With r2SCAN, we obtain for FeCa₂N₂ in C2/m, No. 12 a magnetisation of 0.00 T and a lead of parallel spins over the best other order of -344 meV per magnetic atom.